* HfTi2Ni2Si3 in Pm, +3% biaxial strain in the (001) plane: rSCAN N(E) within ~0.2 eV of E<sub>F</sub> 0.968 states/eV per atom, E(ε) − E(0) 8.064 meV/atom, ⟨σ<sub>∥</sub>⟩ (tension positive) 3.082 GPa
* NbSnSe<sub>2</sub>Te<sub>2</sub> in P2/m: r2SCAN+rVV10 N(E) within ~0.2 eV of E<sub>F</sub> 0.367 states/eV per atom